{"compound": "near-interface V_O at the 4H-SiC(11-20)/SiO2 interface", "system": "a-SiO2 side, 1.7 Å from interface 2, site with 2 Si nearest neighbors", "method": "hybrid DFT (HSE06)", "remark": "one site in one model; one charge is only metastable; the carrier is trapped on other atoms nearby; the defect moves or rebonds away from this site; this method missed its lab check; includes rebonding", "fixed-geometry -2 → -1 level above the valence-band edge of 4H-SiC [eV]": 2.83, "lattice relaxation energy following the vertical -2 → -1 transition [eV]": 0.90, "total mass-weighted displacement, -1/-2 [amu^½ Å]": 3.8}